Calculations on Sr₂MgGa₃ [#8] with DFT (r2SCAN) yield an average distance from the Ga site to its 10 nearest neighbors of 3.173 Å.